trigonal In₃GaSe₂S₂ (space group P3m1, trigonal) by SevenNet-0+D3(BJ) (machine-learned potential) -> bulk modulus B 34 GPa